Simulation summary

Crystal  Symmetry  Case  Method  Volume [Å³ per atom]
MgAuZn$_{2}$Se$_{4}$  I$\bar{4}$2m, tetragonal  +2.4% (001) biaxial strain  PET-OMAD-S (machine-learned potential)  24.1
Sc$_{2}$AlN$_{3}$  Immm, orthorhombic  at 10 gigapascals  PBEsol  9.9
BaVF$_{6}$  R$\bar{3}$m, rhombohedral  -  HSE06  14.3
Rb4HClBr2  P2/m  -3% uniaxial strain along [001]  r2SCAN  36.7
In2Al4P3As3  P3m1  +2% biaxial strain in the (0001) plane  PET-OMAD-S (machine-learned potential)  23.9
BaAgGe3  Fmm2  -  PBEsol  22.2
BiSO$_{3}$F  P2$_{1}$/m, monoclinic  -  r2SCAN  17.4
Y$_{3}$GaSe$_{2}$  C2/m, monoclinic  -  PBEsol  23.6